When Fe2NiRu (Fm-3m) is calculated with r²SCAN, the density is 9.18 g/cm³, the ΔE vs. competing phases is 71 meV per atom, the cohesive energy is 5.05 eV/atom and the DOS at EF is 0.51 per eV per atom. We ran r²SCAN on La2N2S (C2/c) and found that its E_f is -1.79 eV/atom. We ran r²SCAN+U on MnSi2O5 (C2/c) and found that its shear modulus G is 72 GPa and its Young's modulus (Y) is 187 GPa. We ran r²SCAN on CaB5O7F3 (Cmc21) and found that its volume per atom is 10.3 Å^3/atom. We ran the study of doping limits (r²SCAN, against HSE06's band edges) on NiPt2P6 (Pbca) and found that its p-type doping limit relative to the valence band maximum is -0.73 eV. We ran r²SCAN+U, at the ground state's structure on Li8Sr3Ca3CuP3N12 (P2_1) and found that its Ce(III) 5d level depth below EC (est.) is 0.66 eV. We ran r²SCAN on Cu2WMoO8 (P1) and found that its volume per atom is 11.1 Å^3/atom. We ran HSE06 on MoSi62Sb (R3m) and found that its calculated band gap Eg is 0.47 eV. We ran HSE06 on Be2AlSbTe2 (Cmc2_1) and found that its calculated smallest valence-to-conduction band separation at the same k-point is 2.48 eV and its calculated fundamental gap including spin–orbit effects is 1.90 eV. When Cs2Cu2ThS4 (Pbam) is calculated with HSE06, the E_f is -1.34 eV/atom. When ScMg2 (P4/nmm) is calculated with r²SCAN, the density is 2.22 g/cm³, the ΔE vs. competing phases is 7 meV per atom, the cohesive energy is 2.51 eV/atom and the DOS at EF is 0.53 per eV per atom. When NaReO4 (I41/a) is calculated with r²SCAN+rVV10, the magnetization M is 0.00 Bohr magnetons per atom.